DFT results

We ran SevenNet-l3i5 (machine-learned potential) on cubic indium (space group Im-3m) (+1% [111] uniaxial strain) and found that its energy relative to the unstrained cell is -0.015 meV/atom and its uniaxial stress, positive in tension is -0.015 GPa.